Calculated properties

## Ca6BiO8 (Fm-3m, No. 225)
DFT-r2SCAN results
ρ_calc: 4.30 g/cm^3
energy relative to competing phases: 51 meV/atom
cohesive energy Ec: 5.26 eV atom⁻¹
DOS at the Fermi level: 0.23 per eV per atom

## EuIr2Si2 (I4/mmm, No. 139)
DFT-r2SCAN results
ρ_calc: 11.51 g/cm^3
energy relative to competing phases: -131 meV/atom
cohesive energy Ec: 6.21 eV atom⁻¹
DOS at the Fermi level: 0.51 per eV per atom

## monoclinic Mg2B2O5
Boltzmann equation in the hybrid HSE06 results
coherence fraction κC/κL at 300 K (HSE06, BTE): 9.33 %
ratio of κL along the most conductive direction to that along the least conductive at 300 K (Boltzmann transport, HSE06): 1.51
LTC in the most thermally resistive direction at 300 K from the phonon Boltzmann equation at the HSE06 level: 5.89 W m-1 K-1
mode-averaged relative phonon linewidth ⟨Γ/ω⟩ (HSE06 + BTE, 300 K): 1.45 %
orientation-averaged phonon thermal conductivity at 300 K calculated with the HSE06 hybrid functional: 7.57 W m-1 K-1

## CuCrO2 (R-3m, No. 166)
Boltzmann equation in r²SCAN+U results
relative contribution of phonon coherences to the lattice thermal conductivity at 300 K (BTE, r2SCAN+U): 0.00 %
mean relative phonon linewidth at 300 K (r2SCAN+U): 0.9 %

## Zn3BeSe4 (I-42m, No. 121)
DFT-r2SCAN results
shear modulus: 35 GPa
Young's modulus (Y): 90 GPa

## LaPrS3 (Pnma, No. 62)
r²SCAN+rVV10 results
V/N: 24.6 Å^3/atom

## Hf2Mn3Ni (P63/mmc, No. 194)
DFT-r2SCAN results
largest atom-resolved magnetic moment: 3.16 Bohr magnetons
saturation magnetization: 0.99 T
magnitude of the spin polarization at the Fermi level: 53 %
energy of the lowest non-ferromagnetic order relative to the ferromagnetic state: 13 meV per magnetic atom

## LiZn3Ga (Cmcm, No. 63)
r²SCAN, from the optical spectrum results
free-carrier plasma energy: 6.41 eV